When P incorporated interstitially just under the mixed Co–Si termination of CoSi2(110) (1.2 × 10¹⁴ P atoms/cm², most stable position in the 2.15–4.3 Å depth range) is calculated with RPBE on rescaled rev-vdW-DF2 geometries (remark: the same calculation in rev-vdW-DF2 missed its lab check on pure metals), the formation energy of absorbed P from gas-phase PH3 with 3/2 H2(g) as by-product (negative means exothermic) is 2.54 eV and the relative energy vs. surface P is 3.22 eV.